With rev-vdW-DF2, we obtain for the band of the Si-O stretch of OH bonded to Hf and Si (one mode per cell) at the reacting site after the step O-HfI3* + H → O-HfI2* + HI (earlier: HfI4 binds at O-H and loses I as HI) on alpha-cristobalite SiO₂ (101) surface carrying 4.9 × 10¹⁴ single silanols/cm² (A_cell = 1.6 nm²) (remark: such values missed their lab check in r2SCAN+rVV10; the product may have lower forms; less sure, as it couples to atoms that were held) a harmonic vibrational frequency of 771 cm^-1. With HSE06, we obtain for a niobium-on-scandium substitution (NbSc) in C-type scandium(III) oxide (8a site, CN = 6 (O), d_avg = 2.12 Å) (remark: less sure for a partly filled d or f shell; a charge may not be stable; the host's gap may be too narrow) a (2-/-) charge transition level above the VBM of 5.62 eV and a (2-/-) charge transition level below the CBM of 0.09 eV. Calculations on the reaction Ti(OiPr)4 → Ti(OiPr)3* + OiPr* (dissociative adsorption) on bare (101) face of anatase-phase TiO₂ (lateral cell area of 1.16 nm²) with r2SCAN+rVV10 yield a d(Ti–O) in the product (shorter of the two new bonds) of 1.77 angstrom and a larger of the two new titanium–oxygen bond lengths in the product structure of 1.85 angstrom. Calculations on SiH₃SiH₂ adsorbed on Si-precovered Ru(10-15) with 5.9 Si atoms per nm² (lateral cell area: 1.35 nm²) with rev-vdW-DF2 (remark: an adsorbate has partly split) yield a q_Bader(ads) of 0.53 e, a work function shift upon adsorption of -0.18 eV and a highest harmonic wavenumber of the adsorbate of 2129 cm^-1. Calculations on a niobium-on-tin substitution complexed with a zinc-on-tin substitution (NbSn–ZnSn) in tetragonal rutile stannic oxide (most stable geometry for each charge state) with DD-r2SCAN (remark: the supercell may bias an open shell's anisotropy; not checked against measurements) yield an algebraically smallest eigenvalue of Pij, the elastic dipole tensor, in the 0 charge state (positive if the crystal expands) of -5.7 eV, an intermediate principal elastic dipole component, charge 0 (sign convention: positive = expansive) of -2.7 eV and a largest eigenvalue of the defect force-dipole tensor at charge 0 (positive when the defect expands the lattice) of 8.7 eV. Calculations on an oxygen self-interstitial complexed with an oxygen self-interstitial (Oᵢ–Oᵢ) in hafnium dioxide (HfO₂) (Pca2₁) (charge +1, spin 1/2, about C1 symmetry, nucleus: O with 3 Hf at 2.06 to 2.18 Å, 3.36 Å from the atom with the most spin) with r2SCAN on HSE06 geometries (remark: this charge is never the stable one; the electron may be partly the host's own) yield an oxygen-17 quadrupole coupling constant (QCC) of 1.56 MHz and a Voronoi atomic spin population ρ of 0.023 electrons. Calculations on the band of the Si-N stretch of NH2 bonded to Si (2 modes per cell) at the reacting site before the step N-HfCl(NH2)2* + NH3 → N-Hf(NH2)3* + HCl (earlier: HfCl4 binds at N-H and loses Cl as HCl, then NH3 replaces the grafted group's Cl with NH2, releasing HCl (twice)) on (0001)-oriented β-Si₃N₄ with 6.0 NH₂ and 6.0 NH surface species per nm² (A_cell = 1.5 nm²) with PBEsol (remark: such values missed their lab check in r2SCAN+rVV10; less sure, as it couples to atoms that were held) yield an intensity-weighted harmonic frequency ΣI_iω_i/ΣI_i of 829 cm^-1. Calculations on a chlorine-on-oxygen substitution complexed with a lanthanum-on-zirconium substitution (ClO–LaZr) in monoclinic zirconium oxide (charge +2, on the O site with 3 Zr at 2.05 to 2.16 Å, atom: Cl with 2 O at 1.81 to 2.05 Å, 3 Zr at 2.51 to 3.23 Å and 1 La at 2.85 Å, part of the defect) with r²SCAN yield a Cl Bader charge q (ground state) of 0.01 e. With PBEsol on HSE06 geometries, we obtain for a scandium-on-magnesium substitution complexed with a scandium-on-magnesium substitution (ScMg–ScMg) in periclase (magnesia) (charge +1, spin 1/2, about D2h symmetry, nucleus: Sc with 6 O at 2.11 to 2.17 Å, part of the defect and with the most spin, mean of 2 alike) (remark: transition-metal guests' couplings missed their lab check; the orbital term is left out, and may be large) a scandium-45 isotropic hyperfine constant of -37.4 MHz and a ⁴⁵Sc dipolar hyperfine coupling constant T (A∥ = a_iso + 2T) of -21.1 MHz. With r2SCAN+rVV10, we obtain for Ag_2 cluster on 1L-MoSe₂ (unreacted with the surface) (remark: this method missed its lab check) a heaped or upright minus flat-lying energy difference of 0.12 eV. Calculations on Mg on Si's site next to Si on C's site in 4H-SiC (P63mc) (4H polytype, charge +1, spin 1/2, on the hexagonal site of Si and the quasi-cubic site of C, about Cs symmetry) with DD-PBE0 on HSE06 geometries (remark: this charge is never the stable one) yield a N↑ − N↓ summed over all C atoms of 0.42 electrons, a N↑ − N↓ summed over all Mg atoms of 0.00 electrons and a N↑ − N↓ summed over all Si atoms of 0.58 electrons. Calculations on oxygen interstitial defect in amorphous In-Ga-Zn oxide of metal composition In:Ga:Zn = 1:1:2 (site hosting a peroxide anion at net defect charge 0, cation–O distances 1.93 Å (Ga) and 2.04 Å (Zn) for one atom, 1.89 Å (Ga) and 1.97 Å (Zn) for the other) with DD-PBE0 (remark: a learned potential made the glass; not checked against measurements, and a related check on crystals missed; one site in one model; includes a lasting rearrangement of the glass) yield a (2-/0) charge transition level below the CBM of 1.79 eV and a (2-/0) charge transition level above the VBM of 1.62 eV. With r2SCAN+rVV10//rev-vdW-DF2, we obtain for H2O adsorbed on Mo(110) precovered with 6.2 I per nm² (1.12 nm² cell) (remark: the same calculation in rev-vdW-DF2 missed its lab check on clean surfaces) an E_ads (negative if bound) of -0.60 eV and a change in adsorption energy relative to the clean surface (positive = weaker binding) of 0.19 eV. Calculations on N on C's site with added H near the interface of nitrided SiO2 on the polar faces of 4H-SiC (1.4 Å into 4H-SiC from interface 1, Si face (0001) of 4H-SiC against nitrided SiO₂) with HSE06 (remark: one site in one model; shallow levels aren't counted; its depth differs with its charge) yield a stable charge state at the VBM of 4H-SiC of 2 e and a q at EF = E_CBM (4H-SiC) of 0.00 e. With r2SCAN with a full core hole, we obtain for an O atom (neighbours Ga at 1.85 Å (which has 4 O), In at 2.21 Å (6 O), In at 2.21 Å (6 O), Ga at 2.22 Å (5 O)) in a-In–Ga–Zn–O with cation ratio In:Ga:Zn = 3:2:1 (pristine, quenched model 4, 1 eV broadening, energies calibrated against the measured ZnO peak) (remark: such values missed their lab check; a learned potential made the glass) a rising-edge energy at 0.25 Mb in the O K-edge absorption spectrum of 531.89 eV, a spectral centroid Ec of the oxygen K-edge absorption in the range 528 to 548 eV of 538.64 eV, an energy position of peak 1 of 3 in the O K-edge X-ray absorption near-edge structure of 534.3 eV, an absorption peak position E_peak at the O K edge (peak 2 of 3) of 538.0 eV and an E_peak (O K-edge absorption, peak 3 of 3) of 543.4 eV. With LAK + defect scattering theory, we obtain for oxygen at an interstitial site complexed with a silicon-site vacancy (Oᵢ–V_{Si}) in ruthenium monosilicide (RuSi) (Pm-3m) (remark: not checked against measurements) a specific residual resistivity (dilute limit) of 36.9 μΩ cm per at.%.